{"formula": "amorphous GeS2", "case": "one Ne atom, at one cell's lowest site, centred 3.22 Å from the nearest atom of the undisturbed glass, closest contact Ne to S 3.23 Å", "xc": "PBE0-D3(BJ) on r²SCAN+rVV10 geometries", "remark": "not checked against measurements; a learned potential made the glass; a lower site may be missing", "solution energy (from the free gas, negative if bound) [eV]": -0.07}
{"formula": "an extra Rh atom in amorphous Zn2SiO4", "case": "charge +2, Fermi level at mid-gap, mean over cells' lowest sites", "xc": "HSE06 on r²SCAN geometries", "remark": "not checked against measurements; a learned potential made the glass", "solution energy (against a free Rh atom) [eV]": -3.24}
{"formula": "Al2Pt", "sg": "Fm-3m, no. 225", "case": "Rh dopant on an Al site (RhAl)", "xc": "r2SCAN meta-GGA", "remark": "not checked against measurements", "solution energy (against bulk Rh and bulk Al) [eV]": 1.32}
{"formula": "Mo", "sg": "Im-3m, no. 229", "case": "Cd at a substitutional site (CdMo)", "xc": "r2SCAN meta-GGA", "remark": "not checked against measurements", "solution energy (against bulk Cd) [eV]": 1.67}
{"formula": "Ag", "sg": "Fm-3m, no. 225", "case": "Hf at a substitutional site (HfAg)", "xc": "r2SCAN meta-GGA", "remark": "not checked against measurements", "solution energy (against bulk Hf) [eV]": 0.61}
{"formula": "AlOs", "sg": "Pm-3m, no. 221", "case": "Ca dopant on an Os site (CaOs), element-rich limits at μi = μi(pure element) or where a vacancy formation energy reaches zero, other compounds neglected", "xc": "PBEsol on r²SCAN geometries", "remark": "not checked against measurements", "solution energy (Os-rich, Ca from bulk Ca) [eV]": 2.16, "solution energy (Al-rich, Ca from bulk Ca) [eV]": 1.46}
{"formula": "interstitial Fe in organosilicate glass (SiCOH) with a methyl-to-Si ratio of 1", "case": "q = -1, EF = Eg/2 above the VBM, average of the lowest-energy sites of all cells", "xc": "r²SCAN+rVV10 on r²SCAN geometries", "remark": "not checked against measurements; the glass is a bond-switching model", "solution energy (against bulk Fe) [eV]": 5.29, "solution energy (against a free Fe atom) [eV]": 0.41}
{"formula": "AlSc", "sg": "Pm-3m, no. 221", "case": "Mo dopant on an Al site (MoAl)", "xc": "optB86b-vdW on r²SCAN geometries", "remark": "not checked against measurements", "solution energy (against bulk Mo and bulk Al) [eV]": 0.14}
{"formula": "Ga interstitial in a-Ru70Ta30", "case": "largest interstitial voids as initial sites, relaxed, arithmetic mean over sites", "xc": "RPBE on r²SCAN geometries", "remark": "not checked against measurements; a learned potential made the glass", "solution energy (against bulk Ga) [eV]": -0.37}
{"formula": "ZrC", "sg": "Fm-3m, no. 225", "case": "Mn dopant on a Zr site (MnZr)", "xc": "r2SCAN meta-GGA", "remark": "not checked against measurements", "solution energy (against bulk Mn and bulk Zr) [eV]": 3.74}
{"formula": "Al3Ru2", "sg": "I4/mmm, no. 139", "case": "Rh dopant on an Al site (RhAl), lowest-energy inequivalent site", "xc": "r2SCAN meta-GGA", "remark": "not checked against measurements", "solution energy (against bulk Rh and bulk Al) [eV]": 1.93}
{"formula": "Ta4N5", "sg": "I4/m", "case": "K on Ta's site, rich limits set by the pure elements or spontaneous vacancies, ignoring other compounds", "xc": "RPBE on r²SCAN geometries", "remark": "not checked against measurements", "solution energy (Ta-rich, K from bulk K) [eV]": 5.27, "solution energy (N-rich, K from bulk K) [eV]": 3.51}
{"formula": "vitreous Zr2Al2O7", "case": "one H2 molecule, most stable location in one simulation box, center-to-nearest-atom distance in undisturbed glass: 2.57 Å, shortest contact: H···O 2.24 Å", "xc": "r²SCAN+rVV10", "remark": "not checked against measurements; a learned potential made the glass; for the intact gas, which may also react with the glass", "solution energy (from the free gas, negative if bound) [eV]": 0.02, "zero-point correction to the solution energy [eV]": 0.13}
{"formula": "Mo interstitial in a-Na2Si2O5", "case": "q = 0, ensemble mean over amorphous models, lowest-energy site in each", "xc": "r²SCAN+rVV10 on r²SCAN geometries", "remark": "not checked against measurements; a learned potential made the glass", "solution energy (against bulk Mo) [eV]": 3.58, "solution energy (against a free Mo atom) [eV]": -2.41}
{"formula": "Au", "sg": "Fm-3m", "case": "Be on Au's site", "xc": "optB86b-vdW on r²SCAN geometries", "remark": "not checked against measurements", "solution energy (against bulk Be) [eV]": 0.37}
{"formula": "Ni3Si", "sg": "Pm-3m, no. 221", "case": "interstitial Ga atom (Ga_{i})", "xc": "RPBE on r²SCAN geometries", "remark": "not checked against measurements; it pushes an atom of Si off its site", "solution energy (against bulk Ga) [eV]": 3.02}
{"formula": "AlRu", "sg": "Pm-3m, no. 221", "case": "vanadium dopant on a Ru site, element-rich limits at μi = μi(pure element) or where a vacancy formation energy reaches zero, other compounds neglected", "xc": "PBEsol on r²SCAN geometries", "remark": "not checked against measurements", "solution energy (Ru-rich, V from bulk V) [eV]": 0.80, "solution energy (Al-rich, V from bulk V) [eV]": -0.45}
{"formula": "RuSi", "sg": "Pm-3m, no. 221", "case": "one I atom captured by the Ru monovacancy, I coordination: 8 Si + 6 Ru, incl. E_f of the Ru vacancy, μ_I from I2(g), μ_Ru from elemental Ru", "xc": "RPBE on rescaled r²SCAN geometries", "remark": "not checked against measurements", "solution energy (without zero-point energy) [eV]": 8.66, "solution energy (with zero-point energy from r2SCAN) [eV]": 8.67}
{"formula": "WC", "sg": "P-6m2, no. 187", "case": "one P atom captured by the C monovacancy, P with 6 W and 8 C neighbors, incl. vacancy formation, μ_P from PH3 with H2 released, μ_C from pure C", "xc": "PBEsol on rescaled r²SCAN geometries", "remark": "not checked against measurements", "solution energy (without zero-point energy) [eV]": 1.00, "solution energy (with zero-point energy from r2SCAN) [eV]": 0.86}
{"formula": "Mo interstitial in a-GeS2", "case": "q = +4, EF = Eg/2 above the VBM, average of the lowest-energy sites of all cells", "xc": "DD-PBE0 on r²SCAN geometries", "remark": "not checked against measurements; a learned potential made the glass; the guest binds to a flaw of the glass in some cells", "solution energy (against a free Mo atom) [eV]": -0.90}
{"formula": "NbAl3", "sg": "I4/mmm", "case": "Mg on Al's site, the lowest of the inequivalent sites, rich limits set by the pure elements or spontaneous vacancies, ignoring other compounds", "xc": "PBEsol on r²SCAN geometries", "remark": "not checked against measurements", "solution energy (Nb-rich, Mg from bulk Mg) [eV]": 0.30, "solution energy (Al-rich, Mg from bulk Mg) [eV]": 0.87}
{"formula": "TiSi", "sg": "Pnma, no. 62", "case": "Ag dopant on a Ti site (AgTi)", "xc": "r2SCAN meta-GGA", "remark": "not checked against measurements", "solution energy (against bulk Ag and bulk Ti) [eV]": 3.60}
{"formula": "one additional Rh atom in a densified amorphous SiO2 network", "case": "q = +3, EF = Eg/2 above the VBM, average of the lowest-energy sites of all cells", "xc": "r2SCAN meta-GGA", "remark": "not checked against measurements; the glass is a bond-switching model", "solution energy (against bulk Rh) [eV]": 9.41, "solution energy (against a free Rh atom) [eV]": 4.01}
{"formula": "interstitial Ni atom in sp²-bonded a-BN", "case": "q = 0, ensemble mean over amorphous models, lowest-energy site in each", "xc": "HSE06 on r²SCAN geometries", "remark": "not checked against measurements; the glass is a bond-switching model; the glass settled further in some cells", "solution energy (against a free Ni atom) [eV]": -2.55}